CuAlO(AsO4) (space group P2_1/c), (11-1) surface plane
functional: r2SCAN
surface energy: 0.97 J/m2